{"compound": "monoclinic Pt2GeSi", "space_group": "Cm", "method": "PBEsol", "cell volume per atom [Å³/atom]": 16.6}
{"compound": "tetragonal AgHg2ScSe4", "space_group": "I-42m", "method": "SOGGA", "cell volume per atom [Å³/atom]": 27.5}
{"compound": "triclinic ZrAuCl6", "space_group": "P-1", "method": "vdW-DF3-opt2", "cell volume per atom [Å³/atom]": 24.8}
{"compound": "monoclinic TaGaSeCl4", "space_group": "C2", "method": "rVV10", "cell volume per atom [Å³/atom]": 26.8}
{"compound": "tetragonal ScHf4N4", "space_group": "I4/m", "method": "HSE06", "cell volume per atom [Å³/atom]": 12.9}
{"compound": "rhombohedral CoNiGeSi3", "space_group": "R3m", "system": "+0.8% uniaxial strain along [0001]", "method": "PBEsol", "cell volume per atom [Å³/atom]": 13.2}
{"compound": "rhombohedral LuGaAl2Se6", "space_group": "R3m", "method": "LDA", "cell volume per atom [Å³/atom]": 23.4}
{"compound": "tetragonal PtNiCuAl3", "space_group": "P4mm", "method": "HSE06", "cell volume per atom [Å³/atom]": 13.1}
{"compound": "tetragonal SrPdCuGe2", "space_group": "I-4m2", "system": "at 16 GPa", "method": "PBEsol", "cell volume per atom [Å³/atom]": 16.4}
{"compound": "tetragonal KCdSb", "space_group": "P4/nmm", "method": "LDA", "cell volume per atom [Å³/atom]": 29.2}
{"compound": "rhombohedral RuPdO2", "space_group": "R-3m", "method": "HSE06", "cell volume per atom [Å³/atom]": 11.3}
{"compound": "IrPt2", "space_group": "C2/m", "method": "SOGGA11", "cell volume per atom [Å³/atom]": 14.9}